Within hybrid DFT (HSE06), Ge hopping along O-Si⁴⁺-O at a Si(110)/SiO2 interface, model B (around 9: Si-O-Si 130° and 122°) is found to have a site energy difference (final site minus initial site) of -2.65 eV.
the oxygen hop along the Si(0)–Si(II)–O pathway (entry 30, Si–Si bond 2.39 Å, Si–O–Si angle 141°) at the interface between (001) silicon and SiO<sub>2</sub> (model A, strained by +3.0%) was studied in hybrid DFT (HSE06), where its site energy difference (final site minus initial site) equals 5.03 eV and its migration energy equals 5.49 eV.
Within r2SCAN (VASP, on a learned potential's structure, mesh: 2), the elementary jump of phosphorus along Si³⁺-O-Si³⁺ bridge no. 19 (bond angle 138°) at the interface of SiO<sub>2</sub> with (110)-oriented silicon (model C) is found to have a site energy difference (final site minus initial site) of -0.03 eV.
the As jump along Si⁺–Si²⁺–O in SiO<sub>2</sub>/Si(110) interface model C at a strain of -1.2% (entry 38, d(Si–Si) = 2.36 Å, ∠Si–O–Si = 139°) was studied in HSE06 (VASP, on relaxed structures, arrangements: 3), where its site energy difference (final site minus initial site) equals 0.580 eV.